Crystal & Symmetry & System & expt. & Functional & Remark & Specific surface energy [J m⁻²] \\
\hline
ordered Zr$_{0.5}$Ti$_{0.5}$Si & Pmn2$_1$ & (100) slab, 9.2 Å slab & - & LDA & doubtful: it includes the strain energy of another functional's geometry & 2.2 \\
B$_3$NP$_2$ & Imm2 & (100) slab, 4.5 Å slab & - & r²SCAN & - & 1.5 \\
AlN & F$\bar{4}$3m & (110) slab, 18.6 Å slab & - & PBEsol & - & 2.4 \\
B2 ScAg & Pm$\bar{3}$m & (110) slab, 12.2 Å slab & - & rev-vdW-DF2 & doubtful: it includes the strain energy of another functional's geometry & 1.3 \\
In$_2$NP & P3m1 & (11$\bar{2}$0) slab, 7.6 Å slab & - & PET-MAD-S 1.6 (machine-learned potential) & - & 0.5 \\
ordered Hf$_{0.5}$Ti$_{0.5}$GeSi & F222 & (110) slab, 8.7 Å slab & - & PBE & - & 1.8 \\
alpha-CdSO4 & - & (100) surface, 13.1 Å film & - & PBE & - & 0.3 \\
ZnSiSe$_3$ & R3c & (11$\bar{2}$0) slab, 12.9 Å slab & - & MACE-MPA-0 (machine-learned potential) & doubtful: the cells may differ in a second way, such as a distortion that only some of them made, so their differences needn't come from the stated change & -0.8 \\
B$_3$N$_2$P & Cm & (010) slab, 5.3 Å slab & - & PBE & - & 1.6 \\
ordered Cd$_{0.5}$Zn$_{0.5}$O & P3m1 & (11$\bar{2}$0) slab, 10.1 Å slab & - & PBEsol & - & 0.7 \\
CsGaS$_2$-mC16 & - & (001) slab, 16.6 Å slab & - & PBE & - & 0.4 \\
ordered Hf$_{0.5}$Ti$_{0.5}$O$_2$ & P$\bar{4}$2$_1$m & (100) slab, 9.3 Å slab & - & MACE-MPA-0 (machine-learned potential) & - & 0.8 \\
ScGe & Cmcm & (001) slab, 16.8 Å slab & - & PET-OMat-S (machine-learned potential) & - & 1.2 \\
ordered Hf$_{0.5}$Zr$_{0.5}$Se$_2$ & I$\bar{4}$m2 & (100) slab, 10.5 Å slab & - & PBE & doubtful: it includes the strain energy of another functional's geometry & 0.2 \\
CuSi$_2$P$_3$ & P3m1 & (11$\bar{2}$0) slab, 3.7 Å slab & - & PBE+D4 & doubtful: it includes the strain energy of another functional's geometry & 0.7 \\
RhPt & P4/mmm & (101) surface, 15.8 Å film & - & PBE & - & 1.7 \\
Cs$_2$GeCl$_6$ & Fm$\bar{3}$m & (111) slab, 22.8 Å slab & - & PET-MAD-S 1.6 (machine-learned potential) & - & 0.1 \\
Ca$_2$PtZn & Amm2 & (010) slab, 6.3 Å slab & - & PBEsol & doubtful: it includes the strain energy of another functional's geometry & 0.9 \\
Fe & Fm-3m & (111) surface, 7.9 Å film & Fe (δ, Im-3m): mean surface energy 2.08 J/m² (polycrystal) & PBEsol & doubtful & 3.2 \\
MgGeO$_3$ & C2/m & (100) slab, 6.2 Å slab & - & revPBE & doubtful: it includes the strain energy of another functional's geometry & 0.1 \\
TiCo$_2$Al & P4/mmm & (110) slab, 8.3 Å slab & - & PBEsol & - & 2.0 \\
CuPt-ordered In$_{0.5}$Ga$_{0.5}$As & R3m & (11$\bar{2}$0) slab, 8.3 Å slab & - & PET-OMAD-S (machine-learned potential) & - & 0.5 \\
K$_2$PtC$_2$ & P$\bar{3}$m1 & (11$\bar{2}$0) slab, 5.1 Å slab & - & vdW-DF-C09 & doubtful: it includes the strain energy of another functional's geometry & 0.4 \\
ordered NiGe$_{0.5}$Si$_{0.5}$ & P2$_1$/m & (010) slab, 5.1 Å slab & - & PBEsol & doubtful: it includes the strain energy of another functional's geometry & 1.8 \\
monoclinic Sr$_2$ZnWO$_6$ & - & (010) slab, 5.6 Å slab & - & CHGNet 0.3.0 (machine-learned potential) & - & 0.7 \\
LaPtIn & P$\bar{6}$2m & (10$\bar{1}$0) slab, 20.2 Å slab & - & PBE & - & 1.0 \\
RuNiAl2 & P4/mmm & (110) surface, 6.3 Å film & - & PET-OMat-S (machine-learned potential) & - & 1.9 \\
MgPtO$_2$ & R$\bar{3}$m & (11$\bar{2}$0) slab, 5.9 Å slab & - & WC & doubtful: it includes the strain energy of another functional's geometry & 1.2 \\
ordered AlP$_{0.8}$As$_{0.2}$ & R3m & (11$\bar{2}$0) slab, 7.9 Å slab & - & PBEsol+D3(BJ) & doubtful: it includes the strain energy of another functional's geometry & 1.2 \\
Mg$_2$ZnO$_3$ & Immm & (001) slab, 9.1 Å slab & - & PBE & - & 2.0 \\
ordered In$_{0.5}$Al$_{0.5}$Bi & Amm2 & (010) slab, 12.1 Å slab & - & PBEsol & - & 0.4 \\
TiRuNiAl & P4mm & (110) slab, 8.6 Å slab & - & r²SCAN & doubtful: it includes the strain energy of another functional's geometry & 2.0 \\